{"compound": "clean Ge(100)-p(2×2) buckled-dimer surface after addition of 3.1 HCl per nm²", "system": "recoil ejection of Cl from the surface, outermost Cl atom with 1 Cl-Ge bond to the surface, recoil along the outward surface normal, 1.28 nm² cell, 0 K", "method": "r2SCAN", "initial length of the Cl–Ge bond to the surface [Å]": 2.19, "net Bader charge of the kicked chlorine atom prior to recoil [e]": -0.53}